formula	system	theory	remark	result
full-Heusler LiIrGa2	-	r2SCAN + Boltzmann transport with electron-phonon scattering	this method missed its lab check	phonon-limited electrical resistivity at 295 K 17.5 micro-ohm cm; carrier mean free path of the electrons at 295 K, as the ρλ product over the electron-phonon resistivity 4.72 nm
regular Al–O bond near the interface between amorphous In3GaZn2O8 and amorphous Al2O3 on top of it	0.1 Å into the amorphous In3GaZn2O8 from interface 1, total charge 0, reaction: Al-O + H2 → Al-H + H-O	HSE06	one path at one site in one model; not checked against measurements	IS energy referenced to the separated reactants, neutral site and gas-phase H2 0.76 eV; transition-state energy relative to the isolated neutral site and gas-phase H2 2.83 eV; final-state energy relative to the isolated neutral site and gas-phase H2 1.87 eV
gas-phase dissociative electron attachment e⁻ + TeCl(OMe) → Te(OMe) + Cl⁻	-	CCSD(T)//ωB97X-D3(BJ)	not checked against measurements	0 K thermochemical threshold energy -0.80 eV
overall reaction Mo(PF3)6(g) + 6 H2(g) → Mo(s) + 4 PF3(g) + 2 PH3(g) + 6 HF(g)	-	r2SCAN+rVV10//rev-vdW-DF2	this method missed its lab check, putting depositions too far uphill	reaction energy from total electronic energies 7.16 eV; ΔG at 200 °C with each gas at 1 bar 2.77 eV; ΔG at 300 °C with each gas at 1 bar 1.84 eV; ΔG at 400 °C with each gas at 1 bar 0.93 eV
electron-induced fragmentation of gas-phase BeBr into Br⁺, a neutral beryllium atom and 2 outgoing electrons	-	r2SCAN-D4//ωB97X-D3(BJ)	not checked against measurements	0 K thermochemical threshold energy 15.43 eV
AlH(CH3)I(a) → Al(CH3)I(a) + H(a) on Al3Sc(111)-Al/Sc	-	harmonic transition-state theory on optB88-vdW//rev-vdW-DF2	the same calculation in rev-vdW-DF2 missed its lab check on barriers	log10 of the forward rate coefficient in s⁻¹ at 200 °C 12.9; log10 of the forward rate coefficient in s⁻¹ at 300 °C 12.9; log10 of the forward rate coefficient in s⁻¹ at 400 °C 13.0; log10 kb (s⁻¹ per site, unit coverages) at 300 °C 10.0; log10 of the reaction probability per incident gas molecule at 300 °C 0.0
gas-phase dissociative electron attachment e⁻ + ZrF(NMe2) → ZrF + NMe2⁻	-	ωB97M-V//ωB97X-D3(BJ)	not checked against measurements; a ground state's spin is unsure	0 K thermochemical threshold energy 3.20 eV
gaseous PbS2	name: lead disulfide	binary-encounter-Bethe (BEB) theory on Hartree-Fock orbitals with an ωB97M-V threshold	not checked against measurements; too low, as an outer core shell is left out	total electron ionization (EI) cross-section maximum 11.6 Å²; incident electron energy at maximum ionization cross section 55 eV
one CO2 molecule on free-standing monolayer h-BN with a triangular nine-atom hole (six B and three N) whose 9 rim atoms each carry one H	-	HSE06-D3(BJ) on r2SCAN+rVV10 geometries	r2SCAN+rVV10 missed its lab check on the few such cases measured	physisorption energy (negative if bound) -0.270 eV
noncrystalline SiO2 surface with 4.1 OH per 100 Å²	etch step (*O)2Si(OH)2 + H2O(g) → (*O)Si(OH)3 + *OH (H2O breaking the Si-O back bond; once the site has reacted with 1 H2O), Si site with initial Si-O bond lengths of 1.62, 1.63, 1.63 and 1.64 Å, cleavage of the 1.63 Å bond, 1.45 nm² surface cell	rev-vdW-DF2//r2SCAN+rVV10	not checked against measurements; one patch of a glass that a learned potential made; one site of one small amorphous model; the surface is metastable, as it has a lower form	initial-state adsorption energy Ead (negative for binding) -0.74 eV; product energy relative to the separated reactants -0.41 eV; energy change on forming the product from the separated reactants at the most favourable site identified -0.55 eV
reaction Ni(acac)2* → Ni(CH3C(O)CHC(CH2)O)(acac)* + H* on Ni/Si-terminated NiSi(111) precovered with 2.6 Si per nm²	1.54 nm² cell, acac: acetylacetonate	harmonic transition-state theory on optB88-vdW//rev-vdW-DF2	the same calculation in rev-vdW-DF2 missed its lab check on clean surfaces' barriers; may be too fast, as any rise to the separated fragments isn't counted	log10 of the forward rate coefficient in s⁻¹ at 200 °C -0.1; log10 of the forward rate coefficient in s⁻¹ at 300 °C 2.1; log10 of the forward rate coefficient in s⁻¹ at 400 °C 3.7; log10 of the reaction probability per incident gas molecule at 300 °C -1.6
CrB-type YGe	DFT-r2SCAN optimised structure, c0 < a0 < b0	LAK	-	areal ballistic conductance for transport normal to the (001) plane 0.680 ×10¹⁵ S/m²; areal ballistic conductance for transport normal to the (100) plane 0.171 ×10¹⁵ S/m²; areal ballistic conductance for transport normal to the (010) plane 0.273 ×10¹⁵ S/m²; areal ballistic conductance for transport normal to the (110) plane 0.195 ×10¹⁵ S/m²; areal ballistic conductance for transport normal to the (101) plane 0.510 ×10¹⁵ S/m²; areal ballistic conductance for transport normal to the (011) plane 0.641 ×10¹⁵ S/m²
rutile TiO2 with 2 Al for Ti and 1 O vacancy in 8 formula units	lowest arrangement found, (001) film at -1% biaxial strain, space group Cm, the ideal rutile cell's axes a ≤ b	PBEsol	not checked against measurements; undoped rutile TiO2 comes out much too soft; includes local shifts around the defects	average polar displacement of Ti along a 0.038 Å; avg. Ti polar shift ∥ b 0.038 Å; avg. Ti polar shift ∥ c 0.047 Å; ionic polarization P_ion (nominal charges) 12.8 μC/cm2
a free-standing (100) film of 8 cation layers cut from tetragonal (P42/nmc) Hf0.5Zr0.5O2	indexed on a 3.6 × 3.6 × 5.2 Å cell, Hf and Zr in alternate planes, with 5 H2O taken up on each face per 37 Å² cell	PBEsol on r2SCAN+rVV10 geometries	the same calculation in r2SCAN+rVV10 missed its lab check	surface formation energy (mean of both faces, relative to the crystal and free H2O at 0 K) -0.89 J/m2
splitting of surface-bound SiH2I into surface-bound SiH2 and one iodine adatom on the silicon/titanium-terminated (131) face of C54 TiSi2 (a-axis shortest, c-axis longest)	-	r2SCAN+rVV10//rev-vdW-DF2	not checked against measurements	ΔrE for separately adsorbed species -0.92 eV
an isolated pair of neutral Li and Pt atoms	lowest electronic state found, head-on collision, by centre-of-mass energy	scalar-relativistic LDA	not checked against measurements	r_min at 300 eV 0.538 Å; r_min at 1000 eV 0.3549 Å; r_min at 3000 eV 0.2225 Å
Cl at the (10-11)[1-210] symmetric tilt grain boundary in hcp Ru	one solute atom per 0.66 nm²	r2SCAN	not checked against measurements	surface segregation energy from a substitutional site in bulk Ru, solute left at its as-cleaved site (negative if bound) -5.43 eV
amorphous oxide with a metal composition of In:Ga:Zn = 5:1:6	In atom (with a share of the trapped electrons; neighbours O at 2.16, 2.19 and 2.21 Å; nearest metal Zn at 2.64 Å; 3.49 Å from the defect) at interstitial H (charge -1; as a hydroxyl; nearest metals Zn at 2.4 Å, Zn at 2.5 Å, Zn at 2.5 Å, Ga at 2.7 Å and In at 2.8 Å)	LAK ΔSCF on r2SCAN geometries	not checked against measurements; a learned potential made the glass; it may ionize in a larger cell; metals trap two of the electrons, and in HSE06 such forms are almost never as stable as charge +1; includes a lasting rearrangement of the glass; without the cell's charged background, about 0.2 eV higher per unit of positive charge	ΔEB(In 3d) with respect to the pristine-film In average -0.47 eV
the reaction CH3CH* → CH3* + CH* on Si-terminated ZrSi2(021) (axes c < a < b)	-	harmonic transition-state theory on r2SCAN+rVV10//rev-vdW-DF2	the same calculation in rev-vdW-DF2 missed its lab check on barriers	log10 of the forward rate coefficient in s⁻¹ at 200 °C -8.7; log10 of the forward rate coefficient in s⁻¹ at 300 °C -5.0; log10 of the forward rate coefficient in s⁻¹ at 400 °C -2.3; log10 kb (s⁻¹ per site, unit coverages) at 300 °C -14.3
amorphous oxide with a metal composition of In:Ga:Zn = 4:2:3	O atom (bonded to 3 In and 1 Zn; 3.38 Å from the defect) at an O vacancy holding two H (charge +2; as one H on metal and a hydroxyl; the missing O was bonded to 1 In, 1 Ga and 2 Zn; nearest metals Ga at 1.8 Å, Zn at 2.1 Å, In at 2.5 Å, Zn at 2.9 Å and Zn at 3.5 Å)	r2SCAN	not checked against measurements; a learned potential made the glass; without the cell's charged background, about 0.2 eV higher per unit of positive charge; with the core hole its sign may differ	initial-state oxygen 1s core-electron binding energy minus its mean value in the film without defects 0.57 eV; initial-state chemical shift of the O 1s XPS binding energy from the same atom's defect-free value 0.24 eV
bare RuAl(110)	O atom (in C2H5O; bonded to C, and to Al and Ru of the surface) of reacted Si(OEt)4 (split into C6H15O3Si (on Al and Ru) and C2H5O (on Al and Ru)), coverage 1.00 per nm²	r2SCAN ΔSCF on r2SCAN+rVV10 geometries	not checked against measurements; other products may be lower	core-level O 1s binding-energy shift (relative to O bonded to C and Si in gaseous Si(OEt)4, after adding the adsorbate-free surface's work function) -1.65 eV; initial-state part of the O 1s shift (relative to O bonded to C and Si in gaseous Si(OEt)4, after adding the adsorbate-free surface's work function) 1.50 eV; final-state (screening) part of the O 1s shift (relative to O bonded to C and Si in gaseous Si(OEt)4, after adding the adsorbate-free surface's work function) -3.15 eV
the transition state for diffusion of O into the Al-terminated θ-CuAl2(001) surface	the most weakly bound atom of an adsorbed layer of 5.5 O atoms/nm² (4 per cell), with the others left on the surface, between its most stable site up to 2.15 Å deep and that 2.15 to 4.3 Å deep	rev-vdW-DF2	-	Δz of O from the topmost clean-surface atoms (positive outward) -2.52 Å; nearest-neighbor O–Al distance 1.84 Å; distance between O and its nearest O neighbour in the adsorbed layer 5.55 Å; net Bader charge of O -1.79 e
body-centered cubic Mo0.75Nb0.25 random alloy midway through 1/2[1-11] slip on the (110) plane	no segregation	RPBE on r2SCAN geometries	not checked against measurements	generalized stacking-fault energy γ_GSF 1415 mJ/m²
amorphous In-Ga oxide (In:Ga = 2:1)	O atom (neighbours Ga at 1.84 Å (which has 4 O), In at 2.20 Å (5 O), In at 2.54 Å (6 O), In at 2.59 Å (5 O); 2.28 Å from the defect) at an O vacancy (charge +1; the missing O was bonded to 3 In and 1 Ga; nearest metals In at 1.9 Å, In at 2.1 Å, Ga at 2.2 Å, In at 2.7 Å and Ga at 3.3 Å)	HSE06 on r2SCAN geometries	not checked against measurements; a learned potential made the glass; this form is never the stable one in HSE06	one-third of the trace of the ¹⁷O hyperfine tensor -45.7 MHz; ¹⁷O hyperfine principal value (smallest in magnitude) -35.3 MHz; intermediate-magnitude principal value of the ¹⁷O hyperfine tensor -35.5 MHz; ¹⁷O hyperfine tensor eigenvalue of greatest magnitude -66.2 MHz
free-standing ZrO2 slab (parent phase: polar orthorhombic Pca21, orientation: (101), cation layers: 8)	polar axis along c, 2 H2O adsorbed on each surface per 37 Å² cell	r2SCAN+rVV10	not checked against measurements; it may have no barrier to the lower form; sensitive to the arrangement of H; only metastable; the k-mesh can miss a band edge	electron affinity of the P+ face measured from the bulk EC 0.59 eV; electron affinity χ of the negatively poled surface, referenced to the bulk conduction band minimum 2.54 eV
reaction of the F⁻ anion with Ge(SiH3)(OH)2–SiH3 (model compound for SiGe) that cleaves the Ge–Si linkage in water	2 additional explicit water molecules, 1 M etchant, associative mechanism	ωB97M-V/SMD//B3LYP-D4	this method missed its lab check	electronic energy of the reactant complex relative to the isolated reactants -51.8 kJ mol⁻¹; electronic energy of TS1 (Ge–F bond formation) relative to the isolated reactants -34.9 kJ mol⁻¹; ΔE_elec of the first intermediate (adduct) vs. separated reactants -42.1 kJ mol⁻¹; electronic energy of TS2 (Ge-Si bond cleavage) relative to the separated reactants 48.9 kJ mol⁻¹; Eel(INT2, bond cleaved, new group on the center) − Eel(separated reactants) 48.3 kJ mol⁻¹; third-step (H transfer) transition-state electronic energy relative to the reactants at infinite separation 66.0 kJ mol⁻¹
bare TiN(100)	O atom (bonded to C, and to Ti of the surface; O-C 1.17 Å, O-surface Ti 2.46 Å; one of 3 alike) of intact adsorbed Mo(CO)6, coverage 0.86 per nm²	RPBE ΔSCF on r2SCAN+rVV10 geometries	not checked against measurements	shift in oxygen 1s binding energy, referred to the vacuum level by adding the adsorbate-free surface's work function, from that of oxygen bonded to carbon in molybdenum hexacarbonyl vapor -3.71 eV
(10-14) MgCl2	reaction Mg* + NMe3(g) → Mg(NMe3)* at a top Mg atom (originally bonded to 5 Cl), 1.56 nm² surface cell	r2SCAN+rVV10	not checked against measurements	ΔE_uptake of the ligand -1.13 eV
gaseous NbO(OH)2⁻	singlet, anion of: dihydroxooxoniobium	PBE0-D3(BJ)//ωB97X-D3(BJ)	-	electronic energy of the triplet state with respect to the singlet state 0.28 eV
fcc Au	substitutional Ni (NiAu)	PBEsol	this method missed its lab check	triply degenerate eigenvalue of the elastic dipole tensor (> 0 for dilatation of the crystal) -6.5 eV
interstitial H atom close to the interface of amorphous HfO2 with single-layer MoS2	5.4 Å inside a-HfO2 from interface 2, coordinated by 1 O (q = +1) or 3 Hf (q = -1)	HSE06+D3(BJ)	one site in one model	M_tot (spin) for charge state +1 0.00 Bohr magnetons; d(H–O), shortest bond of the H atom, q = +1 0.995 Å; IAO partial charge on H (charge state +1) 0.37 e
Be + Re system (two neutral atoms in free space)	lowest-lying state found, classical elastic scattering, repulsive part of the interaction, vs. relative kinetic energy	scalar-relativistic MP2	not checked against measurements	cross section for momentum transfer at an energy of 100 eV 2.35 Å²; cross section for momentum transfer at an energy of 300 eV 1.33 Å²; cross section for momentum transfer at an energy of 1000 eV 0.624 Å²; cross section for momentum transfer at an energy of 3000 eV 0.276 Å²